Computed values

Within r²SCAN, RuLa2 (space group P42/mnm, no. 136) is found to have an ε_1 at 633 nm of -0.04 and an ε_2 at 633 nm of 21. Within r2SCAN+U, PdNi3Mg3O8 (space group R-3m, no. 166) is found to have a nearest-neighbour Pd–O distance of 2.00 Å, a nearest-neighbour Mg–O distance of 2.09 Å and a nearest-neighbour Ni–O distance of 2.11 Å. InZnMg2Sr (space group I4mm, no. 107) was studied in r²SCAN, where its abs(C_Q) for Mg equals 1.84 MHz, its highest-frequency Mg NQR line equals 0.552 MHz, its electric field gradient V_zz at Zn equals -1.80 ×10²¹ V/m², its zinc electric field gradient (EFG) asymmetry parameter equals 0.00, its abs(C_Q) for Zn equals 5.32 MHz and its highest-frequency Zn NQR line equals 1.60 MHz. C14H12BrF3O2 (space group P21) was studied in r2SCAN+SOC, where its r2SCAN gap with SOC equals 4.17 eV. Within HSE06, SnGaCuSe4 (space group I-4, no. 82) is found to have a calculated direct gap E_g^dir of 1.41 eV, a calculated E_g^SOC of 1.31 eV and a calculated smallest direct gap including spin–orbit coupling (SOC) of 1.31 eV. When SnGaCuSe4 (tetragonal) is measured, the band gap is 1.42 eV. Within r2SCAN+rVV10, NiNbRb2S4 (space group Fddd, no. 70) is found to have a magnetic moment per atom of 0.0 μB per atom. Within r2SCAN+SOC, HfNaRbCl6 (space group P-31c, no. 163) is found to have a spin splitting of the valence band of 0.00 meV, an α (VB spin splitting) of 0.00 eV Å, a conduction band spin-splitting energy of 0.00 meV and a coefficient α of the linear-in-k spin splitting in the conduction band of 0.00 eV Å. Within r²SCAN, GaRuZr (space group P-62m, no. 189) is found to have an imaginary part of the interband dielectric function at 3 eV of 22 and an imaginary part of the interband dielectric function at 5 eV of 15. Mg7CaSi8O24 (space group P1, no. 1) was studied in r²SCAN, where its n-type DOS effective mass equals 0.45 mₑ, its N_c at 300 K equals 7.6e+18 per cm³, its energy distance from the lowest conduction band to the next equals 1.68 eV, its effective hole mass equals 9.9 mₑ, its hole density-of-states effective mass equals 7.5 mₑ and its hole effective density of states (Nv) at 300 K equals 5.1e+20 per cm³. Within r2SCAN+U, UCs2Br5Cl (space group I4mm, no. 107) is found to have a m_e* (∥ ab) of 12 mₑ and an effective mass of electrons along the crystallographic c axis of 8.3 mₑ. RuMnCuO6 (space group P-31c, no. 163) was studied in r2SCAN+U, where its calculated VBM-to-CBM gap of the insulating spin channel equals 1.08 eV. Within HSE06, AuNiCa2N (space group P4/mmm, no. 123) is found to have a maximum absolute site-projected moment within Ni spheres of 0.71 μB and a maximum absolute site-projected moment within N spheres of 0.25 μB. CrBe12 (space group I4/mmm) was studied in r²SCAN, where its saturation magnetization equals 0.21 T and its degree of spin polarisation at the Fermi energy equals -6 %. In experiments on CrBe12 (I4/mmm), the saturation moment per atom is 0.023 μB (Mn12Th type). Within r²SCAN, Sn2Pd6Si (space group P-62m, no. 189) is found to have an elastic tensor component C11 of 232 GPa, an elastic tensor component C12 of 131 GPa, an elastic tensor component C13 of 135 GPa, an elastic tensor component C33 of 167 GPa and an elastic tensor component C44 of 69.0 GPa. Within r2SCAN+rVV10, C20H20Cl14Hg3N4 (space group P-1) is found to have a volume of 14 Å^3/atom. Bi4Pd3 (space group C2/m, no. 12) was studied in r²SCAN, where its ρ × λ (worst axis) equals 20.4 ×10⁻¹⁶ Ω m².